DFT results

Calculations on HoNaGe$_2$Te$_4$ in R3m, no. 160 with r2SCAN+rVV10 (remark: 4f moments left out) yield a net magnetization of 0.00 Bohr magnetons per atom.

With r2SCAN+rVV10, we obtain for lead cadmium aluminum sulfide (PbCd$_4$Al$_{12}$S$_{21}$) in Fmm2, no. 42 a net magnetization of 0.00 Bohr magnetons per atom.